Compound; Symmetry; System; Functional; Theoretical band gap [eV]; experimental value
LuPtSb; F-43m; on the lattice of LuNiSb; PBEsol; 0.70; -
wurtzite AlAs; P63mc; -; HSE06; 2.41; AlAs (F-43m): band gap 2.16 eV (approximate)
PdSiGe; I-4m2; -; PBEsol; 0.00; -
C49-Si₂Ti; -; -; LAK; 0.00; band gap 0 eV (C49, metallic, no gap)
AsB₂N; P-4m2; -1.5% uniaxial strain along [110]; PBE; 0.00; -
TiNbC2; P4/mmm; -; revTPSS; 0.00; -
Al₃As₄In; P-43m; -; GW (G0W0@PBE); 2.08; -
CN₃Ti₄; Pm-3m; -; PBEsol; 0.00; -